Crystal  System  Functional  Remark  Heaped or upright form energy, taken relative to the flat-lying form [eV]
Sn_5 on fully CH3-terminated Si(111) (one CH3 on each top Si atom)  prior to any reaction with the substrate  PBEsol  the same calculation in r2SCAN+rVV10 missed its lab check; may include a change of the surface itself; the flat form isn't level  -1.10
Sb_6 adsorbed on pristine rutile TiO2(110)  prior to any reaction with the substrate  HSE06+D3(BJ)//r2SCAN+rVV10  the same calculation in r2SCAN+rVV10 missed its lab check; depends on the slab's thickness  -0.76
Re6 adsorbed on single-layer 1T-PtSe2  prior to any reaction with the substrate  HSE06+D3(BJ)//r2SCAN+rVV10  the same calculation in r2SCAN+rVV10 missed its lab check; rests on an intact structure that is metastable against reacting with the surface  -3.70
Sb_4 on single-layer MoTe2  prior to any reaction with the substrate  PBEsol  the same calculation in r2SCAN+rVV10 missed its lab check  -1.75
Zn_6 cluster on the clean TiN(100) surface  prior to any reaction with the substrate  PBEsol  the same calculation in r2SCAN+rVV10 missed its lab check; a larger cell may hold a lower, longer shape  0.30
3-atom Pd nanocluster on the (101) face of α-cristobalite SiO2 carrying 2.4 Me3SiO groups/nm² and 2.4 OH groups/nm²  prior to any reaction with the substrate  rev-vdW-DF2  the same calculation in r2SCAN+rVV10 missed its lab check; may include a change of the surface itself; an atom lies within the surface; rests on an intact structure that is metastable against reacting with the surface; the flat form isn't level  0.30
supported Ni_4 cluster on the θ-TaN(0001) surface with a complete NH layer in the next N positions  prior to any reaction with the substrate  r2SCAN+rVV10  this method missed its lab check; rests on an intact structure that is metastable against reacting with the surface; the program warned about an electronic state; the slab's magnetism may be an artefact; the flat form may be barely stable, or a saddle; an idealized termination  -0.31
Al6 adsorbed on single-layer 1T-HfS2  prior to any reaction with the substrate  PBEsol  the same calculation in r2SCAN+rVV10 missed its lab check; a larger cell may hold a lower, longer shape  -0.21
Nb_6 cluster on the clean GaN(10-10) surface  prior to any reaction with the substrate  rev-vdW-DF2  the same calculation in r2SCAN+rVV10 missed its lab check; a larger cell may hold a lower, longer shape; rests on an intact structure that is metastable against reacting with the surface; the flat form isn't level  0.61
Ru cluster of 6 atoms on β-Si3N4(10-10) carrying 4.5 NH2/nm² and 4.5 NH/nm²  prior to any reaction with the substrate  rev-vdW-DF2  the same calculation in r2SCAN+rVV10 missed its lab check; the flat form isn't level  -3.12